DFT results

When a fluorine interstitial adjacent to silicon on the carbon site in 4H-silicon carbide (P63mc) (C k-site, spin moment 1 μB at q = +2, 0 μB at q = +1, not the ground-state structure at q = +1 but a metastable one) is calculated with DD-r2SCAN (remark: one charge is never the lowest (negative U)), the E(+2/+1) - E_VBM is 0.45 eV and the E_CBM - E(+2/+1) is 3.06 eV.